Simulation summary

crystal  space group  case  theory  result
monoclinic ordered Cs$_{0.4}$K$_{0.6}$ZnAs  Cm, monoclinic  -  r²SCAN+rVV10  E$_{f}$ -0.57 eV per atom
Pt4B3  C2/m  -  r²SCAN  E$_{f}$ -0.12 eV per atom
monoclinic Fe$_{3}$NiAs$_{4}$  P2$_{1}$/m, monoclinic  -  r²SCAN  E$_{f}$ -0.13 eV per atom
monoclinic CsCr$_{5}$Te$_{8}$  C2/m, monoclinic  -  r²SCAN  E$_{f}$ -0.59 eV per atom
rhombohedral potassium cyanide  R3m, rhombohedral  compare: mixture  PBEsol against the same mixture  E(compound) − E(competing-phase mixture) in PBEsol 239 meV per atom
rhombohedral Mg$_{8}$Mn$_{3}$O$_{11}$  R$\bar{3}$m, rhombohedral  -  r²SCAN+U  V/N 9.8 Å3/atom
ullmannite-type IrSbSe  P213  -  PBE  computed electronic band gap 1.12 eV
orthorhombic LiMgF$_{3}$  Imm2, orthorhombic  -  r²SCAN  mass per unit volume 2.86 g cm⁻³; energy relative to competing phases 60 meV per atom; atomisation energy per atom 4.69 eV per atom
monoclinic K$_{3}$Mn(CO$_{3}$)As  P2$_{1}$, monoclinic  -  r²SCAN  computed electronic band gap 1.32 eV
L21 ScAu$_{2}$Al  -  -  PBE  incompressibility 116 GPa
rhombohedral ZnBeS$_{2}$  R3m, rhombohedral  -  r²SCAN+rVV10  E$_{f}$ -1.06 eV per atom
La2PtGe6  Amm2  compare: mixture  RPBE against the same mixture  energy above the competing-phase mixture (RPBE) 72 meV per atom